Formula	Space group	Theory	Calculated direct band gap [eV]	Orientationally averaged effective hole mass (harmonic average) [m0]
monoclinic CdCu<sub>2</sub>GeSe<sub>2</sub>Te<sub>2</sub>	C2	HSE06 hybrid DFT	0.817	0.206